| crystal | case | theory | remark | result |
|---|---|---|---|---|
| otherwise hydrogen-saturated 2×1 silicon (001) surface | band of the antisymmetric B-Cl stretch of Cl bonded to B (one mode per cell) at the reacting site after the step BCl3(g) → BCl2* + Cl* (at the two atoms of one dimer (bare Si and bare Si)), lateral cell size 2.4 nm² | rev-vdW-DF2 | the product may have lower forms | mean length of the bonds involved in the stretch 1.754 angstrom |
| α-cristobalite SiO2(101) with 4.9 single silanols per nm² | band of the O-H stretch of hydrogen-bonded OH bonded to Si (the highest in wavenumber of 3 such; one mode per cell) at the reacting site after the step O-H* + Si(nPr)(OMe)3 → O-Si(nPr)(OMe)2* + MeOH, 1.6 nm² cell | r²SCAN+rVV10 | the product may have lower forms | mean length of the bonds involved in the stretch 0.972 angstrom; bond-parallel Cartesian force constant k∥ between the two bonded atoms 45.6 eV/Å²; d(H···O) 2.18 angstrom |